First-principles data

LAK ΔSCF on r2SCAN geometries gives a Ga atom (neighbours O at 1.80, 1.81, 2.03 and 2.03 Å; nearest metal Ga at 2.76 Å; 2.16 Å from the defect) at an O vacancy (charge +2; the missing O was bonded to 3 Ga; nearest metals Ga at 2.2 Å, Ga at 2.3 Å, Ga at 2.3 Å, Ga at 3.4 Å and In at 3.4 Å) in amorphous In-Ga-O with In:Ga = 1:5 (remark: not checked against measurements; a learned potential made the glass; without the cell's charged background, about 0.2 eV higher per unit of positive charge) a Ga 2p core-level binding energy shift relative to the Ga average in the defect-free film of 0.58 eV. r2SCAN ΔSCF gives a Ga atom (neighbours O at 1.84, 1.85, 1.88, 1.95 and 2.07 Å; nearest metal Ga at 2.84 Å) in amorphous In-Ga-O with In:Ga = 1:2 (defect-free quenched configuration #4) (remark: not checked against measurements; a learned potential made the glass) a Ga 2p core-level binding energy shift relative to the Ga average in the defect-free film of -0.21 eV.